Calculated properties

- silver niobium oxide [#14]: r2SCAN heat of formation -2.1 eV/atom
- ScZrW2MoC5 [Pm]: r2SCAN heat of formation -0.4 eV/atom
- PaPd₆Bi [P4/mmm]: LDA density ρ 13.47 g cm⁻³, decomposition energy (negative if stable) 34 meV/atom, density of states at the Fermi level 0.66 per eV per atom
- RbInAs [P21/c]: r2SCAN+rVV10 density ρ 4.68 g cm⁻³, decomposition energy (negative if stable) 78 meV/atom, atomization energy per atom 2.66 eV/atom
- AuHf$_{30}$SbC$_{15}$TeBr$_{28}$ [#8], (001) slab: r2SCAN surface energy γ 0.0 J m-2
- Mn2FeSbO6 [P21/c]: r2SCAN+U theoretical smallest direct gap 1.86 eV, theoretical band gap including spin-orbit coupling 1.80 eV
- CdIn$_4$P$_4$S [#160]: r2SCAN+rVV10 density ρ 4.75 g cm⁻³, decomposition energy (negative if stable) 8 meV/atom, atomization energy per atom 3.35 eV/atom
- Ni$_9$RuCu$_2$ [#164]: r2SCAN B$_0$ 211 GPa
- TiMnSi$_2$ [#55], (100) slab: r2SCAN surface energy γ 2.0 J m-2
- Sc$_2$Zr$_2$N$_3$ [#12]: r2SCAN density ρ 5.51 g cm⁻³, decomposition energy (negative if stable) 77 meV/atom, atomization energy per atom 6.60 eV/atom, density of states at the Fermi level 0.33 per eV per atom
- Ru4GaAl4Ge [Pmma]: r2SCAN B$_0$ 196 GPa
- GeSi$_2$O$_6$ [#145]: HSE06 theoretical E$_{gap}$ 6.6 eV